First-principles data

Crystal	System	Method	Remark	Initial-state part of the Ga 2p shift (relative to the mean line inside the GaN without the defect) [eV]	Final-state (screening) part of the Ga 2p shift (relative to the mean line inside the GaN without the defect) [eV]
SiO2 on (1-100) GaN	Ga atom (bonded to 1 O at 1.87 Å and 3 N at 1.92 to 2.07 Å; 2.8 Å from the defect's centre; 1.6 Å into the GaN from the interface) at an N vacancy with added 2 H (charge 0; spin moment 1 μB; 0.3 Å into the amorphous SiO2 from the interface) in a stack	PBEsol ΔSCF on HSE06 geometries	atoms' shifts narrowly missed their lab check; one small model of the interface; atoms move off their sites; a lower structure may be missing	0.30	0.23